Computed values

With HSE06 hybrid DFT, we obtain for Ca₂TiPtO₆ [I4/m, no. 87] a theoretical density of 6.152 g/cm3, an average nearest-neighbor distance of 2.033 Å, a unit-cell parameter a of 5.388 Å, a lattice constant c of 7.794 Å and an average distance between Ca and its 12 nearest neighbours of 2.729 Å. With PET-OMAD-S (machine-learned potential), we obtain for Ga4Al3Sb7 [R3m] (remark: without LO-TO splitting) a maximum zone-center phonon frequency (no LO-TO splitting) of 325 1/cm. Calculations on TaV₂Pd₉ [P-3m1, no. 164] with PBEsol+SOC yield a magnetic moment of 0.30 Bohr magnetons per atom. With LDA (VWN), we obtain for Sc₂HfGa₅ [I4mm, no. 107] a computed band gap of 0.00 eV. With HSE06 hybrid DFT, we obtain for NbIr₃ [Pm-3m, no. 221] (+0.75% biaxial strain parallel to (001)) (remark: without LO-TO splitting) a maximum zone-center phonon frequency (no LO-TO splitting) of 179 1/cm. With GGA-PBEsol, we obtain for HfTaNi₄Si₄ [Cmmm, no. 65] a density of states within about 0.4 eV of the Fermi energy of 0.547 states/eV per atom, a G_Hill of 83.63 GPa, a Hill Young's modulus EH of 220.6 GPa, a max. Γ phonon freq. (computed cell) of 546.1 1/cm, an enthalpy of mixing ΔH_mix from the I4/mmm end members HfNi₂Si₂ and TaNi₂Si₂ of 5.264 meV atom⁻¹ and a Poisson's ratio (Voigt–Reuss–Hill average) of 0.319. Calculations on Ca₂Ti₂SnO₈ [C2/m, no. 12] with GGA-PBEsol yield a hole eff. mass (directional harmonic avg.) of 2.434 m₀, a G_Hill of 43.32 GPa, a Hill Young's modulus EH of 116.9 GPa, a Poisson's ratio (Voigt–Reuss–Hill average) of 0.349, a longitudinal sound speed in the polycrystalline material of 6.646 km s⁻¹ and a transverse acoustic velocity vT in polycrystalline form of 3.202 km s⁻¹. With HISS, we obtain for K₂SCl₆ [C2/m, no. 12] (remark: doubtful) a hole eff. mass (directional harmonic avg.) of 1.885 m₀. Calculations on CoPt₂Cu [Pmmm, no. 47] with HISS yield a density of states within about 0.2 eV of the Fermi energy of 0.296 states/eV per atom, a spin polarisation near the Fermi level of -17.03 % and a max. atomic spin moment ms of 2.548 μB. With GGA-PBEsol, we obtain for Mg2Zn2S3Te [P3m1] (remark: without LO-TO splitting) a maximum zone-center phonon frequency (no LO-TO splitting) of 387 1/cm. With CHGNet 0.3.0+D3(BJ) (machine-learned potential), we obtain for SrAl₄O₇ [C2/c, no. 15] (+1% biaxial strain parallel to (001)) a strain-induced change in total energy of 1.357 meV atom⁻¹ and a mean in-plane normal stress in the tension-positive convention of 1.606 GPa. With MACE-MPA-0 (machine-learned potential), we obtain for Li₂BaHfO₄ [I-42m, no. 121] (remark: without LO-TO splitting) a maximum zone-center phonon frequency (no LO-TO splitting) of 666 1/cm. With GGA-PBEsol, we obtain for Rb₂HgBi [Cmcm, no. 63] a mean atomic volume of 40.5 Å3/atom. With HISS, we obtain for Sc₂Se₂Te [Immm, no. 71] (remark: doubtful) an average electron effective mass of 0.54 m₀. With PET-OMat-S+D3(BJ) (machine-learned potential), we obtain for PSeBr [R3m] a G_Hill of 13.47 GPa, a Hill Young's modulus EH of 34.11 GPa, an elastic tensor component C11 of 71.71 GPa, an elastic tensor component C12 of 27.84 GPa, an elastic tensor component C13 of 6.05 GPa and an elastic tensor component C33 of 28.15 GPa. Calculations on Al₆P₅As [P-4m2, no. 115] (-0.8% axial strain in the [001] direction) with HSE06 hybrid DFT yield a computed minimum direct band gap of 2.172 eV. Calculations on Pd₅GeP [P4/mmm, no. 123] with SevenNet-0 (machine-learned potential) (remark: without LO-TO splitting) yield a maximum zone-center phonon frequency (no LO-TO splitting) of 284 1/cm. Calculations on WSiGe [P3212] (on the lattice of TaSiGe) with r2SCAN meta-GGA yield an average nearest-neighbor distance of 2.619 Å and a W-site bond length averaged over the 10 nearest neighbours of 2.740 Å. With HSE06 hybrid DFT, we obtain for Pd₃Ga₂B [Pmm2, no. 25] a computed band gap of 0.00 eV. With PBEsol+D3(BJ), we obtain for ordered Mg₀.₇₅Hg₀.₂₅Se [P-43m, no. 215] (+1.6% biaxial strain parallel to (111)) a computed minimum direct band gap of 1.406 eV. With optB86b-vdW, we obtain for Ga4AlPAs4 [R3m] a computed band gap of 0.69 eV. With r2SCAN-L, we obtain for HfV2Rh9 [P-3m1] (+1.6% biaxial strain in the (0001) plane) a density of states within about 0.4 eV of the Fermi energy of 0.780 states/eV per atom. With PET-MAD-S 1.6 (machine-learned potential), we obtain for InPbSb [P6₃mc, no. 186] a wavenumber of the lowest-lying optical phonon at the Brillouin zone centre (negative if imaginary) of 31.41 1/cm. Calculations on TiSi₃C₄ [Amm2, no. 38] with TASK (remark: doubtful) yield an average electron effective mass of 0.58 m₀.